## 4-layer stack of InSe in AbbA BaaB AbbA BaaB stacking, stacking listed bottom to top, anions in uppercase
DFT-LDA results
remark: not checked against measurements
lattice constant (fixed at the monolayer value): 3.951 angstrom
electrostatic potential jump from the vacuum below to the vacuum above: 0.0 mV
2D sheet polarization normal to the plane (positive toward the top): 0.000 pC/m

## 3-layer H-MoTe$_2$ slab in the AbA/BaB/AbA configuration, stacking listed bottom to top, anions in uppercase
r2SCAN+rVV10 results
lattice constant (fixed at the monolayer value): 3.536 angstrom

## few-layer WSe$_2$ (5 layers, AbA BcB AbA CaC AbA stacking order), stacking listed bottom to top, anions in uppercase
DFT-LDA results
remark: not checked against measurements
lattice constant (fixed at the monolayer value): 3.252 angstrom
electrostatic potential jump from the vacuum below to the vacuum above: -1.9 mV
2D sheet polarization normal to the plane (positive toward the top): -0.017 pC/m

## a 5-layer stack of MoS2 in AbA CaC AbA CaC AbA stacking, sites lettered from the bottom, anions in capitals
optB86b-vdW results
remark: not checked against measurements
lattice constant (fixed at the monolayer value): 3.161 angstrom
interlayer binding energy per unit area per interface: 25.22 meV/Å^2
electrostatic potential jump from the vacuum below to the vacuum above: 0.0 mV
2D sheet polarization normal to the plane (positive toward the top): 0.000 pC/m